C₆H₈I₄Hg₂N₂ (P-1)
functional: optB88-vdW
remark: doubtful
hole conductivity effective mass (directional harmonic mean): 1.666 m0

ordered Hf₀.₅Zr₀.₂₅Ti₀.₂₅O₂ (P-42m), +1% (001) biaxial strain, out-of-plane dimension fixed
functional: DFT (PBEsol)
remark: doubtful
hole conductivity effective mass (directional harmonic mean): 2.355 m0

Mg₂PbF₆ (P-31m)
functional: mTASK
remark: doubtful
hole conductivity effective mass (directional harmonic mean): 1.246 m0

Sn₃O₄ (P2₁/c), ε_[001] = +0.75%, uniaxial
functional: rev-vdW-DF2
hole conductivity effective mass (directional harmonic mean): 2.510 m0
energy difference ΔE with respect to the unstrained lattice: 0.187 meV per atom
uniaxial stress (tension positive): 0.559 GPa

LaPbO2Br (I4mm)
functional: revTPSS
hole conductivity effective mass (directional harmonic mean): 2.349 m0

Ca₂Sc₂O₅ (P4/mmm)
functional: DFT (PBEsol)
remark: doubtful
hole conductivity effective mass (directional harmonic mean): 1.119 m0

BaTiO3 (Amm2), +1.5% shear strain between [010] and [100]
functional: r2SCAN meta-GGA
remark: doubtful
hole conductivity effective mass (directional harmonic mean): 1.472 m0

Li₄Nb₄SO₇ (Cm), +2.25% (001) biaxial strain, out-of-plane dimension fixed
functional: r2SCAN meta-GGA
hole conductivity effective mass (directional harmonic mean): 0.725 m0
energy difference ΔE with respect to the unstrained lattice: 10.05 meV per atom
mean in-plane stress σ_∥ (positive = tensile): 6.919 GPa

NaCu₂VS₄ (P-42m)
functional: vdW-DF3-opt1
hole conductivity effective mass (directional harmonic mean): 0.793 m0

CBr₄ (I-42m), at p = 1 GPa
functional: HISS+SOC
remark: doubtful
hole conductivity effective mass (directional harmonic mean): 1.438 m0

Ba₂HFBr₂ (P-4m2)
functional: DFT (PBEsol)
hole conductivity effective mass (directional harmonic mean): 1.870 m0
shear modulus (VRH average): 18.66 GPa
E_Hill: 48.28 GPa
elastic stiffness c11: 67.21 GPa
elastic stiffness c12: 24.39 GPa

Cd3MgS2Te2 (Pmm2), -0.8% biaxial strain in the (100) plane
functional: DFT (PBEsol)
hole conductivity effective mass (directional harmonic mean): 0.249 m0
energy difference ΔE with respect to the unstrained lattice: 0.985 meV per atom
mean in-plane stress σ_∥ (positive = tensile): -0.579 GPa